Formula & Symmetry & System & Method & Remark & Computed band gap [eV] \\
\hline
N$_3$Cl & #36 & at 4 GPa & vdW-DF & - & 1.64 \\
BaScSnF & #129 & - & HSE06 & - & 0.89 \\
ordered CdS$_{0.5}$Te$_{0.5}$ & #123 & - & PBEsol & - & 0.00 \\
Pb$_5$Ge$_3$O$_8$ & #107 & - & DD-r²SCANH & - & 1.92 \\
Na5H4F & R-3m & +1% biaxial strain in the (0001) plane & r²SCAN & - & 4.29 \\
ordered Ba$_{0.5}$Ca$_{0.5}$Cu$_2$O$_3$ & #11 & - & BEEF-vdW & - & 0.25 \\
GdCuF$_6$ & #166 & - & PBEsol+SOC & - & 0.29 \\
Li$_2$HPS$_4$ & #1 & -3% uniaxial strain along [100], other dimensions held & r²SCAN & doubtful: two programs disagree under PBEsol & 2.91 \\
Ba2RuBiO6 & Fm-3m & - & r²SCAN & not the ground state & 0.65 \\
RuIrNi$_4$Al$_2$C & #123 & +3.6% uniaxial strain along [110], other dimensions held & LDA & - & 0.00 \\
InAgO & Cmme & at 2.5 GPa & PBEsol & - & 0.00 \\
Mn$_2$Pt & #164 & at 20 GPa & r²SCAN & - & 0.00 \\
BaMg$_3$Ge$_8$O$_{20}$ & #6 & - & SG4 & - & 2.39 \\
ZnSnSSe & #186 & +1% biaxial strain in the (0001) plane & LDA & - & 0.69 \\
C$_2$ZnN$_2$ & #122 & - & RS-DDH & - & 9.91 \\
In6GaSb7 & R3 & - & HSE06 & - & 0.34 \\